DFT results

At the PBEsol level, Mo_{In} in ZB InP (charge +1, 2 unpaired electrons) shows an on-site force constant of Mo (in any direction) of 16.0 eV/Å².